Calculated properties

Crystal, Symmetry, Method, ρ [g/cm3], Mean NN distance [angstrom], a [angstrom], Cell length b [angstrom], Lattice parameter c [angstrom], Average distance from Nb to its 6 nearest neighbors [angstrom]
ZrNb2Co4Ge4, "Immm, no. 71", DFT-r2SCAN, 8.613, 2.443, 3.761, 6.565, 12.55, 2.760